Calculated properties

Q: What does PBE0-D3(BJ)//ωB97X-D3(BJ) give for the gas-phase dissociative electron attachment e⁻ + TiPh(OMe)3 → TiPh(OMe)2⁻ + OCH3 (remark: not checked against measurements)?
A: The thermochemical onset at 0 K is 3.54 eV.

Q: What does r²SCAN-D4//ωB97X-D3(BJ) give for the gas-phase dissociative electron attachment e⁻ + Cu(dmae)2 → Cu(dmae) + dmae⁻ (dmae: 2-dimethylaminoethoxo) (remark: not checked against measurements)?
A: The thermochemical onset at 0 K is 2.25 eV.

Q: What does r²SCAN-D4//ωB97X-D3(BJ) give for the gas-phase ion-pair formation e⁻ + Co(NMe2)2 → Co(NMe2)⁻ + NMe2⁺ (rearranged) + e⁻ (remark: not checked against measurements)?
A: The thermochemical onset at 0 K is 7.94 eV.

Q: What does B2GP-PLYP-D3(BJ)//ωB97X-D3(BJ) give for the gas-phase dissociative ionization e⁻ + P(iPr)3 → P(iPr)2 + iPr⁺ + 2 e⁻ (remark: not checked against measurements)?
A: The thermochemical onset at 0 K is 10.03 eV.